DFT results

| Crystal | Symmetry | Case | Method | Remark | Result |
|---|---|---|---|---|---|
| MoI2 adsorbed on Mo/N-terminated β-Mo2N(001) | - | - | rev-vdW-DF2 | the program warned about an electronic state | q_Bader(ads) -0.32 e; ΔWF on adsorption, 1.08 nm² per adsorbate 0.09 eV; highest adsorbate normal-mode frequency (harmonic approximation) 242 cm^-1 |
| the gas-phase dissociation SiH3SiH⁺ → SiH + SiH3⁺ | - | - | ωB97M-V//ωB97X-D3(BJ) | not checked against measurements | dissociation energy at 0 K 2.40 eV |
| Si(100)-(2×1)-H with singly H-terminated dimer atoms | - | reaction Si-H* + Sn(NMe2)4 → Si-Sn(NMe2)3* + HNMe2 (ligand exchange on a hydrogen-ended surface), surface supercell of 1.18 nm² | transition-state theory on HSE06-D3(BJ)//r²SCAN+rVV10 | not checked against measurements | log10 of the rate constant in s⁻¹ from the adsorbed state at 100 °C 6.4; log10 of the rate constant in s⁻¹ from the adsorbed state at 200 °C 7.8; log10 of the rate constant in s⁻¹ from the adsorbed state at 300 °C 8.7; log10 of the rate constant in s⁻¹ from the adsorbed state at 400 °C 9.3 |
| interstitial-type H defect in an electrode/dielectric/electrode stack of Mo(110) and amorphous Al2O3 | - | d = 1.3 Å from the electrode's outermost plane, interface 1, 8.9×10¹³ cm^-2 | DFT (r2SCAN) | one site in one model | Bader electron transfer from the defect to the electrode -0.33; shortest bond length of the H atom, to Mo 1.81 Å; charge state of the H atom by Bader charge partitioning -0.50 e |
| amorphous SiO2 with 4.1 OH/nm² | - | reaction O-H* + HfCp(OMe)3 → O-Hf(C5H5)(OMe)2* + MeOH (HfCp(OMe)3 = (cyclopentadienyl)trimethoxohafnium) at a full inhibitor layer of acetic acid (bound by AcOH + OH* → C2H3O2* + H2O; 3.4 per nm²), 1.45 nm² slab cell, gas phase at 10 Pa | transition-state theory on HSE06-D3(BJ)//r²SCAN+rVV10 | not checked against measurements; one patch of a glass that a learned potential made; the slab has a lower form; with estimated vibrations | log10 of the net rate per site in s⁻¹ at 150 °C, for this reaction in the absence of competing ones -4.7; log10 of the net rate per site in s⁻¹ at 250 °C, for this reaction in the absence of competing ones -5.0; log10 of the net rate per site in s⁻¹ at 350 °C, for this reaction in the absence of competing ones -5.2 |
| otherwise H-terminated Si(110) | - | reaction SiH3* → SiH* + H2(g) (elimination from an adsorbed fragment; the group's H leaves with one of its own H atoms) at two bonded surface atoms (Ge-SiH3 and Ge-H), surface supercell of 1.25 nm² | HSE06-D3(BJ)//r²SCAN+rVV10 | not checked against measurements | activation energy 2.15 eV; reverse barrier height with respect to the products in their adsorbed state 0.19 eV |
| layered hexagonal GaN alloyed with Mg and Si (12.5% and 12.5% of the cation sublattice, respectively), flat layers imposed | - | zero external stress, random alloy modelled by one Ga36Mg6Si6N48 SQS | DFT (r2SCAN) | not checked against measurements | relative energy with respect to the wurtzite phase 432.9 meV per formula unit |
| gas-phase dissociative ionization e⁻ + 1-C6H12 → CH2CHCH2CH2⁺ (rearranged) + C2H5 + 2 e⁻ | - | parent molecule: 1-hexene | PBE0-D3(BJ)//ωB97X-D3(BJ) | - | thermochemical threshold at 0 K 10.23 eV |
| ordered Hf0.5Zr0.5O2 | Pc | Pt on the Hf site (Pt_Hf), M_tot = 1 μ_B at q = -1, M_tot = 0 μ_B at q = -2, metastable state at q = -1 | HISS | such values missed their lab check | photon energy of vertical emission on electron capture at charge -1, if radiative 2.48 eV; vertical optical ionization energy, electron to the conduction band, initial charge state -2 5.02 eV |
| interstitial O in non-crystalline In2O3 | - | site where the 0 charge state forms a peroxide anion, one O coordinated to three In at 2.22, 2.28 and 2.34 Å, the other to two In at 2.15 and 2.51 Å | hybrid DFT (HSE06) | a learned potential made the glass; not checked against measurements, and a related check on crystals missed; a single hole may be bound too weakly; one site in one model | (0/1-) level's depth below the conduction band minimum 0.16 eV; (1-/2-) level's depth below the conduction band minimum 0.65 eV; acceptor ionization energy (0/1-) 1.82 eV; (1-/2-) level relative to the valence band maximum 1.33 eV |
| CuAl2 | I4/mcm | substrate-free layer, 0.75 nm thick, parallel to the (101) plane, atomic layers: 12, termination: Al on Cu (both surfaces), as-cut outer layer spacing: 0.34 Å, adsorbate: H (ordered, top surface), coverage: 4.3 atoms/nm², temperature: 300 K, current direction: [010] | DFT (r2SCAN) | not checked against measurements | Sharvin conductance per unit width 4.66 G₀/nm; ballistic electrical conductance divided by cross-section area 0.482 ×10¹⁵ S/m²; area-normalized ballistic conductance relative to bulk 0.519; bulk-normalized conductivity (CRTA, same τ as bulk) 0.303; ballistic conductance normalized to the clean-film value in the same crystallographic direction 0.717 |
| one S atom in Rh(110) (substitutional site, top surface layer) | - | - | r²SCAN+rVV10 on rescaled rev-vdW-DF2 geometries | the same calculation in rev-vdW-DF2 missed its lab check on pure metals | S-for-Rh substitutional energy with μ(S) = E(H2S, gas) − E(H2, gas) and μ(Rh) = E(solid Rh) per atom -1.68 eV; segregation energy relative to the equivalent site 5.2 Å below the surface (negative if this site is favored) -2.62 eV |